* first transition state in the aqueous cleavage of the Ge-O bond of Ge(OH)3-OSiH3 (a cluster model of SiGe's oxide) by Cl⁻, 3 further explicit waters, etchant at 1 mol/L, associative path; at this point: Ge-Cl forms: ωB97M-V/SMD//B3LYP-D4 bond order (Wiberg) of the Ge–O linkage to the departing fragment 0.63, central Ge atomic charge (IAO) 1.68 e, q_IAO(leaving O) -0.98 e, Wiberg bond order of the Ge–Cl bond being formed 0.28
* Ca₂Ag₇ (space group Cmcm, No. 63), structure optimized with r2SCAN, axes chosen so that c > a > b: LAK + Boltzmann transport with a constant relaxation time (remark: the same calculation in r2SCAN missed its lab check on Hall coefficients for a constant mean free path) low-field ordinary Hall constant at 295 K for a field applied along the a direction (positive if hole-like) 3.00 ×10⁻¹⁰ m³/C, ordinary low-field Hall coefficient RH for B ∥ b at 295 K (negative for electrons) 2.80 ×10⁻¹⁰ m³/C, low-field ordinary RH (295 K, H ∥ c) 5.51 ×10⁻¹⁰ m³/C, ordinary ⟨RH⟩ (295 K, B → 0, orientation average) 3.77 ×10⁻¹⁰ m³/C